DFT results

MS1 gives Sr2TeI2 (P-3m1, #164) (remark: doubtful: it includes the strain energy of another functional's geometry) a formation energy per atom of -1.90 eV per atom.
TM predicts that Al3Co2Fe4Si3 (Imm2, #44) (remark: doubtful: it includes the strain energy of another functional's geometry) has a formation energy per atom of -0.62 eV per atom.
PET-OMat-S+D3(BJ) (machine-learned potential) gives K5RbP2 (P3m1, #156) (-0.75% isotropic strain within the (0001) plane) a V/N of 34.3 A^3/atom.
PBEsol gives Cd3Se2Te (I-4m2, #119) a hole effective mass mh* harmonically averaged over directions of 0.119 m0.